Simulation summary

crystal & symmetry & case & functional & remark & substitution energy E_sub [eV] \\
\hline
rutile-type SiO2 & - & point defect Cd_Si, 1 out of 16 & SevenNet-l3i5 (machine-learned potential) & - & 9.80 \\
B2 IrAl & No. 221 & point defect Li_Al, 1 out of 16 & DFT-r2SCAN & - & 0.00 \\
MgCdHg2Se4 (magnesium cadmium mercury selenide) & No. 121 & point defect Tl_Cd, 1 out of 4 & TM & doubtful: it includes the strain energy of another functional's geometry & 1.13 \\
InGaAs2 (indium gallium arsenide) & No. 25 & point defect P_As (next to 3 Ga and 1 In), 1 out of 12 & DFT-r2SCAN & - & 0.01 \\
Ru-Al compound RuAl6 & No. 63 & point defect Cr_Ru, 1 out of 4 & DFT-HSE06 & doubtful & 2.94 \\
Rb2AgCoCl6 (rubidium silver cobalt chloride) & No. 225 & point defect S_Cl, 1 out of 24 & r2SCAN+rVV10 & doubtful: the run may have ended in a false, metastable or unconverged electronic or spin state & 2.13 \\
Mg-Y-Sn compound Mg14YSn & No. 38 & point defect Ag_Mg (site 4 of 7), 1 out of 42 & OFR2 & doubtful: it includes the strain energy of another functional's geometry & -0.29 \\
Ra2PbTeO6 & Fm-3m & In substituting for Pb, 1 in 4 & DFT-r2SCAN & doubtful & 0.33 \\
L12 CrPd3 & No. 221 & point defect Co_Cr, 1 out of 8 & DFT-PBEsol & - & 0.86 \\
In6Ga2As5Sb3 & Pm & Si substituting for As (site 3 of 5), 1 in 10 & DFT (LDA) & doubtful: it includes the strain energy of another functional's geometry & 1.11 \\
3R-ScCuO2 & - & point defect Mn_Sc, 1 out of 13 & r2SCAN+rVV10 & - & 4.84 \\
YScB4 & P6/mmm & Ca substituting for Y, 1 in 9 & PET-OMat-S (machine-learned potential) & - & 1.42 \\
PbSn3Te4 (lead tin telluride) & No. 65 & point defect As_Te (next to 2 Pb and 4 Sn), 1 out of 16 & DFT-HSE06 & - & 0.94 \\
Sc3NO3 & No. 11 & point defect Cl_O (site 3 of 3), 1 out of 12 & DFT (LDA) & doubtful: it includes the strain energy of another functional's geometry & 4.45 \\
Hf5S6Se4 & C2/m & I substituting for Se (site 1 of 2), 1 in 12 & HSE06+D3(BJ) & doubtful: it includes the strain energy of another functional's geometry & 0.53 \\
β-GaS & P63/mmc & Zn substituting for S, 1 in 16 & SevenNet-l3i5 (machine-learned potential) & doubtful: it includes the strain energy of another functional's geometry & 2.53 \\
Sc9Al3O2 (scandium aluminum oxide) & No. 164 & point defect Zn_Al (site 1 of 2), 1 out of 6 & vdW-DF3-opt2 & doubtful: it includes the strain energy of another functional's geometry & 0.37 \\
Rh-Ni-Au-In compound RhNiAuIn & No. 216 & point defect Ga_Au, 1 out of 8 & MACE-MPA-0 (machine-learned potential) & - & -1.54 \\
CrPO5 & No. 9 & point defect W_Cr, 1 out of 4 & DFT-HSE06 & - & -2.76 \\
sphalerite (ZnS) & - & point defect Sc_Zn, 1 out of 27 & r2SCAN+D3(BJ)-ATM & doubtful & -0.51 \\
InGaAl4As6 (indium gallium aluminum arsenide) & No. 6 & point defect Zn_Al (site 2 of 4), 1 out of 16 & DFT (LDA) & doubtful: it includes the strain energy of another functional's geometry & 1.14 \\
Sr-Mg-In compound SrMg2In9 & No. 123 & point defect Au_Mg, 1 out of 8 & PET-OMat-S (machine-learned potential) & - & 0.06 \\
Co-Cu-Al compound Co3Cu2Al8 & No. 65 & point defect Ir_Co (8-fold site), 1 out of 6 & r2SCAN-L & doubtful: it includes the strain energy of another functional's geometry & -1.12 \\
Co2ZrSi2 (cobalt zirconium silicide) & No. 139 & point defect As_Si, 1 out of 10 & DFT-HSE06 & doubtful: it includes the strain energy of another functional's geometry & 0.51 \\